Relaxed structures from a DFT study of CHOH adsorbed on Ru(0001) precovered with 1.3 (Cp) per nm²

They can include metastable forms and reference structures, such as a clean host or a free molecule. Learned potentials proposed many of the starting structures, and made any amorphous part.

A slab (C11H12ORu100), relaxed in rev-vdW-DF2 with the first 50 atoms held:
124
Lattice="13.5531 0 0 -6.7765 11.7373 0 0 0 22.5" pbc="T T F"
Ru 0 1.565 6
Ru 2.711 1.565 6
Ru 5.421 1.565 6
Ru 8.132 1.565 6
Ru 10.842 1.565 6
Ru -1.355 3.912 6
Ru 1.355 3.912 6
Ru 4.066 3.912 6
Ru 6.777 3.912 6
Ru 9.487 3.912 6
Ru -2.711 6.26 6
Ru 0 6.26 6
Ru 2.711 6.26 6
Ru 5.421 6.26 6
Ru 8.132 6.26 6
Ru -4.066 8.607 6
Ru -1.355 8.607 6
Ru 1.355 8.607 6
Ru 4.066 8.607 6
Ru 6.776 8.607 6
Ru -5.421 10.955 6
Ru -2.711 10.955 6
Ru 0 10.955 6
Ru 2.711 10.955 6
Ru 5.421 10.955 6
Ru 1.355 0.782 8.138
Ru 4.066 0.782 8.138
Ru 6.777 0.782 8.138
Ru 9.487 0.782 8.138
Ru 12.198 0.782 8.138
Ru 0 3.13 8.138
Ru 2.711 3.13 8.138
Ru 5.421 3.13 8.138
Ru 8.132 3.13 8.138
Ru 10.843 3.13 8.138
Ru -1.355 5.477 8.138
Ru 1.355 5.477 8.138
Ru 4.066 5.477 8.138
Ru 6.777 5.477 8.138
Ru 9.487 5.477 8.138
Ru -2.711 7.825 8.138
Ru 0 7.825 8.138
Ru 2.711 7.825 8.138
Ru 5.421 7.825 8.138
Ru 8.132 7.825 8.138
Ru -4.066 10.172 8.138
Ru -1.355 10.172 8.138
Ru 1.355 10.172 8.138
Ru 4.066 10.172 8.138
Ru 6.777 10.172 8.138
Ru 8.129 1.561 10.244
Ru 0.004 1.571 10.267
Ru 2.708 1.559 10.261
Ru 5.415 1.566 10.275
Ru 10.839 1.564 10.26
Ru -1.354 3.912 10.282
Ru 1.358 3.908 10.276
Ru 4.059 3.911 10.259
Ru 6.78 3.917 10.278
Ru 9.491 3.913 10.271
Ru -2.711 6.261 10.276
Ru -0.002 6.262 10.281
Ru 2.716 6.26 10.281
Ru 5.432 6.27 10.263
Ru 8.134 6.264 10.285
Ru -4.062 8.615 10.274
Ru -1.357 8.607 10.275
Ru 1.351 8.611 10.284
Ru 4.079 8.615 10.266
Ru 6.775 8.609 10.272
Ru -5.409 10.959 10.281
Ru -2.714 10.95 10.281
Ru -0.002 10.953 10.273
Ru 2.713 10.952 10.25
Ru 5.42 10.953 10.271
Ru 4.061 0.738 12.329
Ru 6.762 0.746 12.325
Ru 1.327 0.778 12.335
Ru 12.227 0.768 12.324
Ru 0.014 3.126 12.327
Ru 5.421 3.122 12.335
Ru -1.333 5.495 12.334
Ru 1.312 5.49 12.317
Ru 6.793 5.546 12.331
Ru 9.485 5.51 12.331
Ru -2.712 7.829 12.339
Ru -0.014 7.829 12.341
Ru 2.687 7.822 12.346
Ru 8.129 7.828 12.343
Ru -4.061 10.169 12.347
Ru -1.337 10.175 12.34
Ru 1.317 10.17 12.323
Ru 6.82 10.195 12.327
Ru 9.5 0.76 12.368
Ru 2.7 3.118 12.415
Ru 8.148 3.139 12.369
Ru 10.87 3.148 12.426
Ru 4.061 5.464 12.377
Ru 5.445 7.856 12.422
Ru 4.101 10.179 12.399
C 4.524 8.891 13.959
C 8.466 1.848 14.441
C 9.765 1.193 14.479
C 10.773 2.268 14.528
C 3.711 2.717 14.51
C 5.091 3.215 14.462
C 8.643 3.286 14.488
C 10.098 3.532 14.533
C 2.813 3.833 14.549
C 5.001 4.674 14.465
C 3.619 5.068 14.518
O 3.299 8.201 14.455
H 7.549 1.337 14.751
H 5.822 5.33 14.77
H 2.676 8.885 14.787
H 5.103 9.217 14.84
H 3.456 1.714 14.859
H 11.777 2.113 14.923
H 10.529 4.448 14.94
H 3.285 6.014 14.942
H 9.914 0.243 14.994
H 5.892 2.692 14.987
H 1.811 3.792 14.975
H 7.934 3.955 14.978

A slab (C11H12ORu100), relaxed in rev-vdW-DF2 with the first 50 atoms held:
124
Lattice="13.5531 0 0 -6.7765 11.7373 0 0 0 22.5" pbc="T T F"
Ru 0 1.565 6
Ru 2.711 1.565 6
Ru 5.421 1.565 6
Ru 8.132 1.565 6
Ru 10.842 1.565 6
Ru -1.355 3.912 6
Ru 1.355 3.912 6
Ru 4.066 3.912 6
Ru 6.777 3.912 6
Ru 9.487 3.912 6
Ru -2.711 6.26 6
Ru 0 6.26 6
Ru 2.711 6.26 6
Ru 5.421 6.26 6
Ru 8.132 6.26 6
Ru -4.066 8.607 6
Ru -1.355 8.607 6
Ru 1.355 8.607 6
Ru 4.066 8.607 6
Ru 6.776 8.607 6
Ru -5.421 10.955 6
Ru -2.711 10.955 6
Ru 0 10.955 6
Ru 2.711 10.955 6
Ru 5.421 10.955 6
Ru 1.355 0.782 8.138
Ru 4.066 0.782 8.138
Ru 6.777 0.782 8.138
Ru 9.487 0.782 8.138
Ru 12.198 0.782 8.138
Ru 0 3.13 8.138
Ru 2.711 3.13 8.138
Ru 5.421 3.13 8.138
Ru 8.132 3.13 8.138
Ru 10.843 3.13 8.138
Ru -1.355 5.477 8.138
Ru 1.355 5.477 8.138
Ru 4.066 5.477 8.138
Ru 6.777 5.477 8.138
Ru 9.487 5.477 8.138
Ru -2.711 7.825 8.138
Ru 0 7.825 8.138
Ru 2.711 7.825 8.138
Ru 5.421 7.825 8.138
Ru 8.132 7.825 8.138
Ru -4.066 10.172 8.138
Ru -1.355 10.172 8.138
Ru 1.355 10.172 8.138
Ru 4.066 10.172 8.138
Ru 6.777 10.172 8.138
Ru 2.704 10.949 10.24
Ru 0.002 1.563 10.282
Ru 2.711 1.556 10.271
Ru 5.412 1.565 10.262
Ru 8.138 1.565 10.268
Ru 10.852 1.564 10.264
Ru -1.353 3.911 10.272
Ru 1.355 3.916 10.285
Ru 4.069 3.91 10.263
Ru 6.792 3.926 10.274
Ru 9.488 3.919 10.292
Ru -2.712 6.264 10.274
Ru 0.002 6.26 10.268
Ru 2.704 6.259 10.274
Ru 5.43 6.261 10.276
Ru 8.132 6.261 10.259
Ru -4.064 8.597 10.286
Ru -1.352 8.606 10.279
Ru 1.354 8.602 10.274
Ru 4.064 8.611 10.271
Ru 6.776 8.598 10.282
Ru -5.418 10.957 10.264
Ru -2.71 10.952 10.264
Ru -0.004 10.954 10.274
Ru 5.42 10.959 10.264
Ru 1.37 0.775 12.329
Ru 6.774 0.77 12.335
Ru 0.026 3.146 12.333
Ru 2.678 3.145 12.318
Ru 8.16 3.131 12.325
Ru 10.842 3.167 12.333
Ru -1.356 5.473 12.341
Ru 1.359 5.485 12.337
Ru -2.666 7.843 12.345
Ru 0.004 7.822 12.341
Ru 2.695 7.802 12.33
Ru -1.362 10.129 12.324
Ru 1.336 10.134 12.326
Ru -4.085 10.159 12.335
Ru 6.815 10.153 12.323
Ru 4.058 0.775 12.43
Ru 9.51 0.788 12.352
Ru 12.228 0.791 12.426
Ru 5.42 3.14 12.369
Ru 9.557 5.447 12.417
Ru 4.047 5.478 12.35
Ru 6.751 5.471 12.45
Ru 5.386 7.841 12.35
Ru 8.15 7.897 12.413
Ru 4.074 10.161 12.375
H 5.391 6.226 13.458
C 8.16 6.251 13.635
C 6.423 2.29 14.447
C 3.123 11.057 14.443
C 4.982 0.44 14.529
C 6.401 0.832 14.464
C 9.962 0.776 14.471
C 11.392 1.13 14.526
C 5.074 2.794 14.514
C 4.464 10.512 14.496
C 5.389 11.662 14.534
C 4.178 1.625 14.556
H 7.295 2.888 14.738
H 2.242 10.485 14.753
H 11.748 2.083 14.919
H -2.121 11.209 14.91
H 6.399 11.59 14.939
H 7.169 0.251 14.978
H 9.213 1.373 14.998
H 3.169 1.67 14.966
H 4.818 3.753 14.964
O 8.163 6.296 14.992
H 4.693 9.56 14.976
H 8.998 6.715 15.289

A slab (C11H12ORu100), relaxed in rev-vdW-DF2 with the first 50 atoms held:
124
Lattice="13.5531 0 0 -6.7765 11.7373 0 0 0 22.5" pbc="T T F"
Ru 0 1.565 6
Ru 2.711 1.565 6
Ru 5.421 1.565 6
Ru 8.132 1.565 6
Ru 10.842 1.565 6
Ru -1.355 3.912 6
Ru 1.355 3.912 6
Ru 4.066 3.912 6
Ru 6.777 3.912 6
Ru 9.487 3.912 6
Ru -2.711 6.26 6
Ru 0 6.26 6
Ru 2.711 6.26 6
Ru 5.421 6.26 6
Ru 8.132 6.26 6
Ru -4.066 8.607 6
Ru -1.355 8.607 6
Ru 1.355 8.607 6
Ru 4.066 8.607 6
Ru 6.776 8.607 6
Ru -5.421 10.955 6
Ru -2.711 10.955 6
Ru 0 10.955 6
Ru 2.711 10.955 6
Ru 5.421 10.955 6
Ru 1.355 0.782 8.138
Ru 4.066 0.782 8.138
Ru 6.777 0.782 8.138
Ru 9.487 0.782 8.138
Ru 12.198 0.782 8.138
Ru 0 3.13 8.138
Ru 2.711 3.13 8.138
Ru 5.421 3.13 8.138
Ru 8.132 3.13 8.138
Ru 10.843 3.13 8.138
Ru -1.355 5.477 8.138
Ru 1.355 5.477 8.138
Ru 4.066 5.477 8.138
Ru 6.777 5.477 8.138
Ru 9.487 5.477 8.138
Ru -2.711 7.825 8.138
Ru 0 7.825 8.138
Ru 2.711 7.825 8.138
Ru 5.421 7.825 8.138
Ru 8.132 7.825 8.138
Ru -4.066 10.172 8.138
Ru -1.355 10.172 8.138
Ru 1.355 10.172 8.138
Ru 4.066 10.172 8.138
Ru 6.777 10.172 8.138
Ru 0 1.568 10.268
Ru 2.714 1.57 10.273
Ru 5.424 1.565 10.269
Ru 8.128 1.569 10.271
Ru 10.842 1.556 10.28
Ru -1.359 3.902 10.27
Ru 1.347 3.913 10.259
Ru 4.069 3.904 10.259
Ru 6.779 3.904 10.261
Ru 9.487 3.903 10.273
Ru -2.71 6.26 10.261
Ru -0.011 6.258 10.281
Ru 2.709 6.261 10.286
Ru 5.419 6.26 10.268
Ru 8.136 6.259 10.28
Ru -4.062 8.615 10.268
Ru -1.358 8.608 10.272
Ru 1.352 8.614 10.288
Ru 4.071 8.618 10.259
Ru 6.771 8.61 10.282
Ru 5.419 10.949 10.272
Ru -5.412 10.96 10.285
Ru -2.71 10.95 10.277
Ru -0.002 10.957 10.282
Ru 2.713 10.953 10.254
Ru 4.083 0.737 12.325
Ru 1.338 0.775 12.33
Ru 6.805 0.772 12.335
Ru 9.496 0.765 12.339
Ru 12.201 0.786 12.342
Ru -0.005 3.095 12.329
Ru 8.128 3.094 12.332
Ru 10.846 3.072 12.337
Ru 1.326 5.489 12.327
Ru 6.786 5.501 12.315
Ru 0.03 7.848 12.324
Ru 8.096 7.852 12.324
Ru -4.065 10.192 12.338
Ru -1.342 10.19 12.34
Ru 1.32 10.188 12.332
Ru 6.821 10.195 12.333
Ru 2.698 3.111 12.36
Ru 5.439 3.124 12.434
Ru -1.341 5.475 12.371
Ru 4.08 5.462 12.356
Ru 9.468 5.474 12.358
Ru -2.71 7.835 12.425
Ru 2.685 7.83 12.351
Ru 5.464 7.84 12.417
Ru 4.094 10.206 12.424
C 4.523 8.869 13.94
C 3.014 4.551 14.444
C 4.541 2.776 14.545
C 3.106 3.103 14.49
C -2.708 5.024 14.452
C 4.341 5.126 14.497
C 9.637 5.827 14.49
C -1.549 5.892 14.502
C -3.486 7.234 14.542
O 3.32 8.16 14.456
C 5.288 3.998 14.554
C -2.056 7.276 14.553
H 10.872 3.969 14.744
H 2.115 5.109 14.729
H 2.709 8.839 14.818
H 5.1 9.224 14.812
H 4.915 1.829 14.935
H -4.124 8.034 14.918
H 2.349 2.482 14.972
H 6.292 4.089 14.968
H 8.723 5.482 14.976
H -0.623 5.594 14.996
H 4.541 6.094 14.955
H -1.475 8.106 14.955

A slab (C11H12ORu100), relaxed in rev-vdW-DF2 with the first 50 atoms held:
124
Lattice="13.5531 0 0 -6.7765 11.7373 0 0 0 22.5" pbc="T T F"
Ru 0 1.565 6
Ru 2.711 1.565 6
Ru 5.421 1.565 6
Ru 8.132 1.565 6
Ru 10.842 1.565 6
Ru -1.355 3.912 6
Ru 1.355 3.912 6
Ru 4.066 3.912 6
Ru 6.777 3.912 6
Ru 9.487 3.912 6
Ru -2.711 6.26 6
Ru 0 6.26 6
Ru 2.711 6.26 6
Ru 5.421 6.26 6
Ru 8.132 6.26 6
Ru -4.066 8.607 6
Ru -1.355 8.607 6
Ru 1.355 8.607 6
Ru 4.066 8.607 6
Ru 6.776 8.607 6
Ru -5.421 10.955 6
Ru -2.711 10.955 6
Ru 0 10.955 6
Ru 2.711 10.955 6
Ru 5.421 10.955 6
Ru 1.355 0.782 8.138
Ru 4.066 0.782 8.138
Ru 6.777 0.782 8.138
Ru 9.487 0.782 8.138
Ru 12.198 0.782 8.138
Ru 0 3.13 8.138
Ru 2.711 3.13 8.138
Ru 5.421 3.13 8.138
Ru 8.132 3.13 8.138
Ru 10.843 3.13 8.138
Ru -1.355 5.477 8.138
Ru 1.355 5.477 8.138
Ru 4.066 5.477 8.138
Ru 6.777 5.477 8.138
Ru 9.487 5.477 8.138
Ru -2.711 7.825 8.138
Ru 0 7.825 8.138
Ru 2.711 7.825 8.138
Ru 5.421 7.825 8.138
Ru 8.132 7.825 8.138
Ru -4.066 10.172 8.138
Ru -1.355 10.172 8.138
Ru 1.355 10.172 8.138
Ru 4.066 10.172 8.138
Ru 6.777 10.172 8.138
Ru 5.421 10.954 10.247
Ru 0.007 1.566 10.257
Ru 2.716 1.573 10.274
Ru 5.431 1.554 10.289
Ru 8.126 1.568 10.258
Ru 10.848 1.573 10.271
Ru -1.354 3.916 10.284
Ru 1.359 3.916 10.274
Ru 4.046 3.922 10.257
Ru 6.789 3.908 10.286
Ru 9.492 3.916 10.272
Ru -2.711 6.262 10.278
Ru -0.008 6.27 10.268
Ru 2.709 6.256 10.272
Ru 5.417 6.253 10.278
Ru 8.139 6.263 10.275
Ru -4.066 8.606 10.277
Ru -1.353 8.606 10.275
Ru 1.35 8.607 10.281
Ru 4.067 8.604 10.271
Ru 6.778 8.608 10.275
Ru -5.423 10.954 10.268
Ru -2.709 10.953 10.271
Ru 0.001 10.95 10.264
Ru 2.707 10.951 10.278
Ru 4.082 0.732 12.321
Ru 9.502 0.765 12.331
Ru 12.226 0.788 12.346
Ru 5.4 3.145 12.335
Ru 0.01 3.162 12.331
Ru 10.874 3.178 12.334
Ru -1.352 5.474 12.343
Ru 1.309 5.505 12.332
Ru 6.821 5.513 12.328
Ru 9.492 5.501 12.343
Ru -2.707 7.824 12.337
Ru 0.005 7.822 12.346
Ru 2.725 7.826 12.341
Ru 5.407 7.782 12.335
Ru 8.134 7.797 12.332
Ru 1.346 10.126 12.332
Ru 4.055 10.131 12.324
Ru -4.035 10.163 12.325
Ru -1.373 10.164 12.335
Ru 1.392 0.8 12.425
Ru 6.774 0.773 12.427
Ru 2.688 3.131 12.402
Ru 8.12 3.132 12.387
Ru 4.062 5.543 12.421
Ru 6.786 10.155 12.393
C 3.973 3.985 13.776
H 5.033 3.415 14.047
C 7.831 0.288 14.522
C 12.672 0.65 14.463
C 9.23 0.716 14.467
C 0.52 1.101 14.517
C 9.223 2.169 14.451
C 7.859 2.643 14.52
C 7.31 10.483 14.514
C 5.94 10.923 14.47
C -5.396 11.694 14.536
C 6.992 1.446 14.566
H 10.085 2.783 14.736
H 5.104 10.298 14.8
H 10.022 0.129 14.932
H 0.807 2.08 14.902
H 0.749 11.034 14.865
H 11.901 1.196 15.012
H 5.998 1.449 15.011
H 7.592 3.58 15.01
H 7.622 9.54 14.964
H -4.389 11.699 14.954
O 3.589 4.18 15.097
H 2.777 4.728 15.067
